potassium tantalate in No. 221; r2SCAN with spin-orbit coupling; electronic band gap Eg at the r²SCAN+SOC level: 2.50 eV; vs experiment: band gap = 3.5 eV (perovskite)